Ru-doped 2H-WS₂ (P63/mmc) with 4.17% of W sites substituted (7.7×10²⁰ cm⁻³), bulk layered, fixed cell of the undoped crystal (r2SCAN+rVV10), periodic neutral dopants, C2v site, SOC excluded by TASK on r²SCAN+rVV10 geometries (remark: not checked against measurements; another form is close in energy, and other methods may prefer it; the valence band edge is ill-defined) => calculated mean energy of the second-lowest impurity band in the gap above the valence band edge 1.20 eV, calculated E_min − E_VBM of the second-lowest impurity band in the gap 0.90 eV, calculated top of the second-lowest impurity band in the gap above the valence band edge 1.34 eV, filling of the second-lowest dopant-induced band in the gap 0.0 %, share on Ru of the second-lowest impurity band in the gap 32 %, localization on the atoms neighbouring Ru of the second-lowest in-gap impurity band 24 %